Simulation summary

Fm-3m HfO2(111) on Imma Zn2SnO4(101) [spinel (111)]
functional: r2SCAN+rVV10
ideal work of separation (W_sep): 0.897 J m⁻²
shortest interfacial contact distance: 1.86 angstrom
interface dipole potential step ΔV: -0.721 eV

PbGa₄O₈ [#12]
functional: r2SCAN+rVV10
bulk modulus B: 150 GPa

ZnSe (110) [F4̄3m] on top of BaTi₂O₅ (101̄) [C2]
functional: r2SCAN+rVV10 with HSE06 band edges
valence-band offset (ZnSe minus BaTi₂O₅): 1.91 eV
conduction-band offset (ZnSe minus BaTi₂O₅): 0.679 eV

vertical MoₓW₁₋ₓSe₂ (x = 0.25)/MoSSe heterostructure of monolayers
functional: r2SCAN+rVV10 with HSE06 band edges
conduction-band offset (Mo₀.₂₅W₀.₇₅Se₂ minus MoSSe): 0.0574 eV

La₂O₃ (0001)/Ni (001) interface
functional: r2SCAN+rVV10 with HSE06 band edges
n-type Schottky barrier: 1.77 eV

Pt (111) [Fm3̄m]/MgB₄ (100) [Pnma] interface
functional: r2SCAN+rVV10 with HSE06 band edges
remark: this method failed a lab check: a barrier's change between two metals on one substrate
n-type Schottky barrier: 1.26 eV
p-type Schottky barrier: -0.591 eV

Hf₁₀NiSnSb₄ [#97]
functional: r²SCAN
average volume per atom: 20.8 Å^3/atom

Pt (100) [Fm3̄m]/MgSiAs₂ (001) [I4̄2d] interface
functional: r2SCAN+rVV10 with HSE06 band edges
remark: this method failed a lab check: a barrier's change between two metals on one substrate
n-type Schottky barrier: 1.10 eV
p-type Schottky barrier: 0.659 eV